{"compound": "wurtzite GaN", "system": "Si–Li complex (Si_Ga–Li_Ga), charge 0, spin 1/2, about Cs symmetry, nucleus: N with 3 Ga at 1.94 Å, with the most spin", "method": "r²SCAN on HSE06 geometries", "remark": "in a test radical the isotropic part was over 25% off the all-electron value", "isotropic hyperfine parameter A_iso of ¹⁴N [MHz]": 50.2, "axial part b of the ¹⁴N hyperfine interaction (A∥ = a_iso + 2b) [MHz]": 33.8}
{"compound": "Rh(hfac)(CO)2 adsorbed on Rh(211) precovered with 5.6 NH per nm²", "system": "1.78 nm² cell, hfac: hexafluoroacetylacetonate", "method": "RPBE//rev-vdW-DF2", "remark": "the same calculation in rev-vdW-DF2 missed its lab check on clean surfaces", "adsorbate binding energy (negative = attractive) [eV]": 0.41}
{"compound": "amorphous In-Ga oxide (In:Ga = 3:1)", "system": "H atom (neighbours In at 1.84 Å (which has 4 O), In at 1.93 Å (5 O); nearest O at 2.56 and 2.65 Å; H at 2.06 Å) at an O vacancy holding two H (charge 0; as two H on metals; the missing O was bonded to 4 In; nearest metals In at 2.2 Å, In at 2.2 Å, In at 2.2 Å, In at 2.4 Å and In at 3.7 Å)", "method": "LAK on r²SCAN geometries", "remark": "such values missed their lab check, which had only other elements; a learned potential made the glass", "C_Q(²H) [MHz]": 0.069, "asymmetry ηQ of the quadrupole coupling tensor": 0.14}
{"compound": "BN", "space_group": "F-43m", "system": "interstitial H next to interstitial H, charge 0, C3v symmetry, local vibrational mode: the highest of 3, mainly a stretch of N-H", "method": "RPBE at r²SCAN's lattice", "vibrational frequency in the harmonic approximation [cm^-1]": 3761}
{"compound": "Ti→Mn substitution at the coincident-site-lattice interface of C54 TiSi₂(001) and TaN(0001) (WC type, Ta-terminated)", "system": "1.38 nm² per solute atom, 7:19 coincidence of surface unit cells, 4.2° in-plane rotation, strain in TaN of -1.2% and -1.8%, a-axis shortest and c-axis longest", "method": "r2SCAN", "remark": "this method missed its lab check; an idealized interface, with no sites tried inside the TaN; the host has moments that may be an artifact; the conductor would break within itself first", "Δ(2γ_int) per solute atom in the Rice-Wang model, solute on the TaN fracture surface (negative = embrittling) [eV]": 0.51, "change in work of separation per unit area, solute on the TaN fracture surface [J m⁻²]": 0.06}
{"compound": "single Fe adatom on clean MgO(100)", "method": "rev-vdW-DF2", "remark": "the same calculation in r2SCAN+rVV10 missed its lab check on metal adatoms", "adatom adsorption energy, E_ads = E(slab+atom) − E(slab) − E(atom) [eV]": -1.443}
{"compound": "aluminum and chlorine co-doped monoclinic ZrO₂ (P21/c) with cation-site and anion-site dopant fractions of 3.12% and 1.56% respectively", "system": "fully relaxed Zr₃₁AlO₆₃Cl supercell, one special quasi-random structure", "method": "r²SCAN+rVV10", "Bader charge of Al (average) [e]": 2.59, "Bader charge of Zr (average) [e]": 2.68, "Bader charge of O (average) [e]": -1.35, "Bader charge of Cl (average) [e]": -0.76}
{"compound": "amorphous indium gallium zinc oxide with an atomic ratio of In:Ga:Zn = 2:3:1", "system": "O atom (bonded to 3 In and 1 Ga at 1.87 to 2.41 Å), quenched structure 5, no defects", "method": "LAK on r²SCAN geometries", "remark": "such values missed their lab check; a learned potential made the glass", "¹⁷O C_Q [MHz]": 3.62}
{"compound": "substitutional Sc at the Co site 0.1 Å below the Co/Si-terminated CoSi(100) surface", "system": "Sc moves off-site on relaxation", "method": "rev-vdW-DF2", "remark": "this method missed its lab check on pure metals", "energy change on moving the impurity to this site from an equivalent site 4.3 Å below the surface [eV]": -2.39}
{"compound": "OH-terminated SiO₂(101) (α-cristobalite, single silanols, 4.9 OH nm⁻²)", "system": "etch step (*CH2)SiF3 + HF(g) + NH3(g) → *CH3 + NH3(g) + SiF4(g) (HF breaking the last Si-C back bond, with NH3 as the proton's relay), cell area 1.63 nm²", "method": "HSE06-D3(BJ)//r²SCAN+rVV10", "remark": "r2SCAN+rVV10 missed its lab check on barriers; a barrierless path may exist; a higher saddle may lie on the way; a proton is already shared or passed in the adsorbed state; the saddle covers only a later part of the step", "barrier height ΔE‡ above the adsorbed pre-reaction complex [eV]": 1.59}
{"compound": "Ga vacancy near the pseudomorphic Al₀.₂₅Ga₀.₇₅N/GaN(0001) interface", "system": "3.5 Å into the Al₀.₂₅Ga₀.₇₅N from interface 2, the N-face (0001̄) of GaN against Al₀.₂₅Ga₀.₇₅N, site bonded to 4 N", "method": "HSE06", "remark": "one site in one model; the defect moves or rebonds away from this site; includes a wider rearrangement of the stack; a broken-symmetry spin state; this method missed its lab check", "spacing of the (q/q−1) and (q+1/q) charge transition levels, U_eff = ε(q/q−1) − ε(q+1/q), at q = +2 [eV]": -0.45, "spacing of the (q/q−1) and (q+1/q) charge transition levels, U_eff = ε(q/q−1) − ε(q+1/q), at q = +1 [eV]": 0.12}
{"compound": "vacant O site in amorphous In–Mg–Zn oxide (In:Mg:Zn = 3:1:2)", "system": "11 potential electron traps sampled, Fermi level at the conduction band bottom", "method": "DD-PBE0", "remark": "a learned potential made the glass; not checked against measurements", "proportion of sites with a stable charge of +2 [%]": 55, "proportion of sites with a stable charge of 0 [%]": 45}
{"compound": "Al₂SbAs", "space_group": "P4̄m2", "system": "Ge-on-As substitution (Ge_As), atomically ordered alloy", "method": "DD-RSH-CAM", "remark": "this method missed its lab check", "highest stable defect charge state [e]": 0.00, "minimum stable charge state [e]": -1}
{"compound": "rutile SnO₂", "system": "Zn–Nb complex (Zn_Sn–Nb_Sn), charge +1, spin 1, about C1 symmetry, nucleus: Sn with 6 O at 2.03 to 2.08 Å, 4.7 Å from the atom with the most spin", "method": "HSE06", "remark": "the isotropic part lacks core polarization", "tin-119 hyperfine tensor eigenvalue with the smallest absolute value [MHz]": 10.9, "principal ¹¹⁹Sn hyperfine coupling constant of intermediate magnitude [MHz]": 11.2, "largest-magnitude principal value of the ¹¹⁹Sn hyperfine tensor [MHz]": 11.7}
{"compound": "P63mc phase of AlN incorporating 1.3×10²¹ Si atoms per cm³ in place of 2.78% of its Al atoms", "system": "neutral dopants repeated periodically, r2SCAN lattice constants of the undoped host, site symmetry m (Cs), SOC neglected", "method": "TASK on r²SCAN geometries", "remark": "not checked against measurements; another form is close in energy, and other methods may prefer it", "doping-induced shift of the lowest majority-spin CBM sublevel [eV]": -1.348, "percentage spectral weight in the lowest-lying majority-spin level of the split conduction band bottom [%]": 14, "shift of the second-lowest majority-spin component of the split CBM relative to the undoped CBM [eV]": 0.011, "majority-spin spectral weight of the second-lowest split conduction-band-edge level [%]": 81}
{"compound": "zinc-blende GaAs", "space_group": "F-43m", "system": "Si on As's site next to Zn on Ga's site, charge 0, atom: Ga with 1 Si at 2.38 Å and 3 As at 2.46 to 2.50 Å, 2.4 Å from the defect", "method": "r²SCAN ΔSCF", "remark": "such values missed their lab check, which had only other elements; one k-point can split like atoms by about 0.3 eV; less sure, as charge may have moved towards the hole", "Ga 2p XPS chemical shift relative to the defect-free host [eV]": -0.42, "final-state term of the Ga 2p CLS (referenced to the defect-free bulk) [eV]": -0.11}